formula	space group	system	method	remark	E_vac − EF [eV]	measured
L10 PtPd	-	(110) surface plane, 9.7 Å thick film	DFT (PBEsol)	-	5.47	-
tetragonal Au-Cu-Sn compound Au2CuSn	P4mm	(110) surface plane, 7.5 Å thick film	DFT (PBEsol)	-	4.67	-
Hg3Li	P63/mmc	(0001) surface, 12.0 Å film	DFT (r2SCAN)	-	3.81	-
rhombohedral PbSiGe2	R3m	(11-20) surface plane, 10.6 Å thick film	DFT (LDA)	-	4.76	-
half-Heusler ZnNiSb	-	(110) surface plane, 4.1 Å thick film	DFT (PBE)	-	4.27	-
rutile ruthenium dioxide	-	(100) surface plane, 4.5 Å thick film	DFT (PBEsol)	-	5.43	RuO2 (P42/mnm): work function = 4.95 eV (uniformly oxidised above 600 C)
W2Mo5	C2/m	(110) surface, 13.0 Å film	DFT (PBE)	-	4.35	-
rhombohedral AlInNSb	R3m	(11-20) surface plane, 5.8 Å thick film	DFT (LDA)	-	4.85	-
orthorhombic NbMoSe4 (niobium molybdenum selenide)	Pmma	two-dimensional crystal, thickness 1 layer	DFT (LDA)	-	5.86	-
orthorhombic CoWP (cobalt tungsten phosphide)	Pnma	(010) surface plane, 7.5 Å thick film	DFT (LDA)	-	4.91	-
monoclinic Fe2SSe	P2_1/m	two-dimensional crystal, thickness of 3 layers	DFT (LDA)	doubtful	4.87	-
tetragonal SrCdSi3 (strontium cadmium silicide)	I4mm	(100) surface plane, 9.3 Å thick film	DFT (PBE)	-	3.53	-